Simulation summary

Within r2SCAN, the ε-dititanium nitride(110) surface is found to have an adsorption energy of whole H2 in r2SCAN of -0.59 eV.
Within r2SCAN, the (103) surface plane of tetragonal HoNi2Ge2 (holmium nickel germanide) (I4/mmm, no. 139) is found to have an adsorption energy of whole H2 in r2SCAN of -0.25 eV.